First-principles data

formula; space group; theory; G_Hill [GPa]; isotropic Young's modulus in the Voigt–Reuss–Hill (VRH) scheme [GPa]; elastic stiffness c11 [GPa]; elastic stiffness c12 [GPa]; elastic stiffness c13 [GPa]; elastic stiffness c33 [GPa]
W3CrMo2N6; R3; PET-OMat-S (machine-learned potential); 216.9; 534.8; 547.4; 209.0; 197.5; 717.7